Computed values

When the (20-1) surface of TiTa5C3 (C2/m) is calculated with r²SCAN, the surface energy σ is 3.04 J/m².

We ran r²SCAN+rVV10 on the neutral Ag vacancy in Ag$_3$BiSe$_3$ (P-31m) (μ_Ag at the Ag-rich limit) and found that its formation enthalpy is 0.16 eV.

When Cu$_3$VTe$_2$Se$_2$ (Cmm2) is calculated with r²SCAN+rVV10 (remark: no self-trapped carrier was found), the self-trapping energy E$_{ST}$ of a hole is 0.00 eV.

When a (100)-oriented Sr$_2$BeO$_3$ surface (Cmce) is calculated with r²SCAN+rVV10, the surface energy σ is 1.12 J/m².

When Ta4Ga2C (Pbam) is calculated with r²SCAN, the net magnetic moment μ is 0.00 Bohr magnetons per atom.

When SrCuScS$_3$ (Cmcm) is calculated with r²SCAN, the bulk modulus B$_0$ is 67 GPa.

When a (101)-oriented CoNiSi$_4$ surface (P4/mmm) (NM calculation) is calculated with LDA, the surface energy σ is 1.59 J/m².

We ran r²SCAN on a (001)-oriented surface of lanthanum selenite (La$_2$(SeO$_3$)$_3$) (Pnma) and found that its surface energy σ is 0.38 J/m².

When Cd (Fm-3m) is calculated with r²SCAN, the net magnetic moment μ is 0.00 Bohr magnetons per atom.

When Sc$_5$S$_2$ (C2/c) is calculated with r²SCAN+rVV10, the atomic volume is 20.1 Å^3/atom.

When Ba$_2$Zn(PO$_4$)$_2$ (P2$_1$/c) is calculated with r²SCAN, the net magnetic moment μ is 0.00 Bohr magnetons per atom.

When the N interstitial in HgCd$_2$Te$_3$ (Cc) is calculated with r²SCAN+rVV10, against HSE06's band edges, the donor depth below E$_c$ is 1.00 eV and the deepest defect transition level, from the nearer of the VBM and CBM is 0.01 eV.

We ran r²SCAN on Dy$_3$Hg$_5$In (P6$_3$/mcm) and found that its formation enthalpy is -0.52 eV per atom.

We ran r²SCAN+rVV10 on the (010) surface of K3ScSb2 (Ibam) and found that its E$_{vac}$ − E$_{VBM}$ is 2.43 eV.

We ran r²SCAN on La$_2$HgO$_2$S$_2$ (C2/m) and found that its calculated bandgap energy is 2.56 eV.

We ran r²SCAN on a (10-10)-oriented ScNiSn surface (P-62c) (NM calculation) and found that its surface energy σ is 1.49 J/m².

We ran RPBE on a (110)-oriented LiMgPdSn-type VFeCoSi surface (slab: large) and found that its DFT (RPBE) adsorption energy for O* is -1.299 eV.

We ran r²SCAN on Y$_3$Au$_3$Bi$_4$ (I-43d) and found that its net magnetic moment μ is 0.00 Bohr magnetons per atom.

When LiPt$_3$B (P-62m) is calculated with r²SCAN, the modulus of elasticity in shear is 53 GPa and the Young's modulus is 146 GPa.

We ran r²SCAN+U on Nd$_8$NiCr$_7$O$_{24}$ (P-1) and found that its formation enthalpy is -3.07 eV per atom.

We ran r²SCAN+rVV10 on Cs$_8$FeAu$_8$I$_{16}$Br$_7$ (P1) and found that its density is 5.72 g cm⁻³, its energy above the convex hull of competing phases is 84 meV/atom, its cohesive energy of the solid is 2.72 eV per atom and its density of states at the Fermi level is 0.12 per eV per atom.

When ordered Mg$_{0.25}$Zn$_{0.75}$Te (I-42m) is calculated with r²SCAN+rVV10, the density is 5.16 g cm⁻³, the energy above the convex hull of competing phases is 14 meV/atom and the cohesive energy of the solid is 2.75 eV per atom.

When calcium orthotellurate (Ca$_3$TeO$_6$) (R-3) is calculated with r²SCAN, the atomic volume is 14.1 Å^3/atom.

We ran band alignment (HSE06, as a correction to r²SCAN+rVV10) on the (10-11) surface of GaSiO3 (P-31m) (remark: about 0.7 eV more on a face of like energy) and found that its electron barrier height Φ$_e$ from Si at the most stable surface calculated with HSE06 is 2.24 eV.